Within GW (G0W0@PBEsol), C8H2Cl4O4 (C2/m, #12) (pressure: 3 GPa) is found to have a computed band gap of 5.3 eV.

AuAlS2 (I-42d, #122) was studied in PBE0, where its computed band gap equals 2.3 eV.

Within DFT-HSE06, carbon diselenide (Pa-3, #205) is found to have a computed band gap of 3.2 eV.

BaTa4C6 (P4/mmm) (on the lattice of BaTa4O6) was studied in DFT-HSE06, where its computed band gap equals 0.0 eV.